First-principles data

Crystal	Theory	Remark	Result
ZrNBr on CdPSe3	r2SCAN+rVV10 with HSE06 band edges	this method failed a lab check: barrier for holes	valence band offset Ev(CdPSe₃) − Ev(ZrNBr) 0.774 eV
MoS2 on PtSTe	r2SCAN+rVV10 with HSE06 band edges	this method failed a lab check: barrier for holes	valence band offset Ev(PtSTe) − Ev(MoS₂) 1.14 eV
1L-PtSeS/1L-HfSeS	r2SCAN+rVV10 with HSE06 band edges	this method failed a lab check: barrier for holes	valence band offset Ev(HfSeS) − Ev(PtSeS) 0.571 eV
1L-GaS/1L-GaSe	r2SCAN+rVV10 with HSE06 band edges	this method failed a lab check: barrier for holes	valence band offset Ev(GaSe) − Ev(GaS) 0.503 eV
WTe2 on MoTe2	r2SCAN+rVV10 with HSE06 band edges	this method failed a lab check: barrier for holes	valence band offset Ev(MoTe₂) − Ev(WTe₂) -0.318 eV
TiNBr on GeS	r2SCAN+rVV10 with HSE06 band edges	unreliable, as it has next to no gap; this method failed a lab check: barrier for holes	valence band offset Ev(GeS) − Ev(TiNBr) 1.11 eV
1L-SnS₂/1L-TeO₂	r2SCAN+rVV10 with HSE06 band edges	this method failed a lab check: barrier for holes	valence band offset Ev(TeO₂) − Ev(SnS₂) 0.753 eV
1L-MoS₂/1L-HfSe₂	r2SCAN+rVV10 with HSE06 band edges	this method failed a lab check: barrier for holes	valence band offset Ev(HfSe₂) − Ev(MoS₂) 0.364 eV
1L-SnS₂/1L-MoSi₂N₄	r2SCAN+rVV10 with HSE06 band edges	this method failed a lab check: barrier for holes	valence band offset Ev(MoSi₂N₄) − Ev(SnS₂) 1.40 eV
1L-PbFI/1L-SnS₂	r2SCAN+rVV10 with HSE06 band edges	this method failed a lab check: barrier for holes	valence band offset Ev(SnS₂) − Ev(PbFI) -0.480 eV
1L-ZrSSe/1L-Mo₀.₂₅W₀.₇₅Se₂	r2SCAN+rVV10 with HSE06 band edges	this method failed a lab check: barrier for holes	valence band offset Ev(Mo₀.₂₅W₀.₇₅Se₂) − Ev(ZrSSe) 0.927 eV
1L-TeO₂/1L-GaS	r2SCAN+rVV10 with HSE06 band edges	this method failed a lab check: barrier for holes	valence band offset Ev(GaS) − Ev(TeO₂) -0.220 eV
1L-WSSe/1L-PtSSe	r2SCAN+rVV10 with HSE06 band edges	this method failed a lab check: barrier for holes	valence band offset Ev(PtSSe) − Ev(WSSe) -0.744 eV
MoSSe on WSe2	r2SCAN+rVV10 with HSE06 band edges	this method failed a lab check: barrier for holes	valence band offset Ev(WSe₂) − Ev(MoSSe) 0.339 eV
1L-PdS₂/1L-PtS₂	r2SCAN+rVV10 with HSE06 band edges	this method failed a lab check: barrier for holes	valence band offset Ev(PtS₂) − Ev(PdS₂) -0.603 eV
MoS2 on WSeS	r2SCAN+rVV10 with HSE06 band edges	this method failed a lab check: barrier for holes	valence band offset Ev(WSeS) − Ev(MoS₂) 0.329 eV
1L-ZrS₂/1L-WS₂	r2SCAN+rVV10 with HSE06 band edges	this method failed a lab check: barrier for holes	valence band offset Ev(WS₂) − Ev(ZrS₂) 1.15 eV
HfSe2 on Mo0.5W0.5Te2	r2SCAN+rVV10 with HSE06 band edges	this method failed a lab check: barrier for holes	valence band offset Ev(Mo₀.₅W₀.₅Te₂) − Ev(HfSe₂) 0.877 eV
WSSe on Mo0.5W0.5S2	r2SCAN+rVV10 with HSE06 band edges	this method failed a lab check: barrier for holes	valence band offset Ev(Mo₀.₅W₀.₅S₂) − Ev(WSSe) -0.794 eV
1L-Mo₀.₂₅W₀.₇₅Te₂/1L-WSeS	r2SCAN+rVV10 with HSE06 band edges	this method failed a lab check: barrier for holes	valence band offset Ev(WSeS) − Ev(Mo₀.₂₅W₀.₇₅Te₂) -1.02 eV
1L-Sb₂Te₃/1L-MoS₂	r2SCAN+rVV10 with HSE06 band edges	this method failed a lab check: barrier for holes	valence band offset Ev(MoS₂) − Ev(Sb₂Te₃) -0.976 eV
1L-MoSTe/1L-GaS	r2SCAN+rVV10 with HSE06 band edges	this method failed a lab check: barrier for holes	valence band offset Ev(GaS) − Ev(MoSTe) -2.07 eV
WSSe on PtSTe	r2SCAN+rVV10 with HSE06 band edges	this method failed a lab check: barrier for holes	valence band offset Ev(PtSTe) − Ev(WSSe) 0.256 eV
1L-SnSe₂/1L-CdPSe₃	r2SCAN+rVV10 with HSE06 band edges	this method failed a lab check: barrier for holes	valence band offset Ev(CdPSe₃) − Ev(SnSe₂) 0.262 eV
1L-Mo₀.₇₅W₀.₂₅Se₂/1L-PtTeSe	r2SCAN+rVV10 with HSE06 band edges	this method failed a lab check: barrier for holes	valence band offset Ev(PtTeSe) − Ev(Mo₀.₇₅W₀.₂₅Se₂) -0.0801 eV
1L-SiH/1L-ZrS₂	r2SCAN+rVV10 with HSE06 band edges	unreliable, as it has next to no gap; this method failed a lab check: barrier for holes	valence band offset Ev(ZrS₂) − Ev(SiH) -1.47 eV
1L-ZrS₂/1L-WSe₂	r2SCAN+rVV10 with HSE06 band edges	this method failed a lab check: barrier for holes	valence band offset Ev(WSe₂) − Ev(ZrS₂) 1.68 eV
1L-MoO₃/1L-WSeS	r2SCAN+rVV10 with HSE06 band edges	unreliable, as it has next to no gap; this method failed a lab check: barrier for holes	valence band offset Ev(WSeS) − Ev(MoO₃) 2.90 eV
1L-SiH/1L-HfNBr	r2SCAN+rVV10 with HSE06 band edges	this method failed a lab check: barrier for holes	valence band offset Ev(HfNBr) − Ev(SiH) -1.44 eV
1L-MgPSe₃/1L-PtTeSe	r2SCAN+rVV10 with HSE06 band edges	this method failed a lab check: barrier for holes	valence band offset Ev(PtTeSe) − Ev(MgPSe₃) 1.02 eV
1L-MoO₃/1L-PdS₂	r2SCAN+rVV10 with HSE06 band edges	unreliable, as it has next to no gap; this method failed a lab check: barrier for holes	valence band offset Ev(PdS₂) − Ev(MoO₃) 2.17 eV
1L-GaS/1L-PdS₂	r2SCAN+rVV10 with HSE06 band edges	this method failed a lab check: barrier for holes	valence band offset Ev(PdS₂) − Ev(GaS) 0.649 eV